DFT results

compound	symmetry	case	functional	calculated E_g bowing factor [eV]
CuGa0.125B0.875Se2	I-42d, no. 122	randomly substituted solid solution	DFT-HSE06	0.15
CdSn0.9Si0.1P2	I-42d, no. 122	randomly substituted solid solution	DFT-HSE06	0.57
ZnGeAs1.25P0.75	I-42d, no. 122	randomly substituted solid solution	DFT-HSE06	0.19
MgGe0.625Si0.375As2	I-42d, no. 122	randomly substituted solid solution	DFT-HSE06	0.27
CuAl0.75B0.25Se2	I-42d, no. 122	randomly substituted solid solution	DFT-HSE06	0.84
CuGa0.5B0.5Se2	I-42d	random alloy	DFT-HSE06	1.07
In1.5Lu0.5O3	Ia-3, no. 206	randomly substituted solid solution	DFT-HSE06	0.42
CuGa0.625B0.375Se2	I-42d	random alloy	DFT-HSE06	1.00